DFT results

Compound  Space group  System  Functional  Calculated band-gap energy [eV]
Sr3MgIn(001)  Cmcm, no. 63  film thickness 5.8 Å  hybrid DFT (HSE06)  0.00